formula; system; method; remark; O 1s binding energy shift without final-state effects, relative to the O average in the defect-free film [eV]; ΔEB(O 1s, initial state) with respect to the same site in the defect-free cell [eV]
am-InGaZnO4; "O atom (bonded to 3 In and 1 Ga; 2.62 Å from the defect) at an O vacancy (charge 0; the missing O was bonded to 2 In and 1 Zn; nearest metals Zn at 1.7 Å, In at 1.8 Å, In at 2.2 Å, Zn at 2.7 Å and Zn at 3.1 Å)"; r2SCAN meta-GGA; "not checked against measurements; a learned potential made the glass; with the core hole its sign may differ"; 0.28; 0.22